Calculated properties

formula	system	theory	mean Bader charge of Sr [e]	mean Bader charge of Zr [e]	mean Bader charge of O [e]
monoclinic (P21/c) ZrO2 with Sr on 3.12% of the cation sites and compensating vacancies on 1.56% of the O sites	clamped to the polar phase's (001) plane at -2% biaxial strain, in its own lowest orientation, one quasi-random Zr31SrO63 cell	r2SCAN+rVV10	1.59	2.67	-1.34